DFT results

DFT-r2SCAN gives ordered Ba₀.₅Sr₀.₅GaF₅ in C2 a heat of formation of -3.47 eV per atom.
DFT-PBEsol predicts that Sc3As2Se in P63/mmc has a heat of formation of -1.55 eV per atom.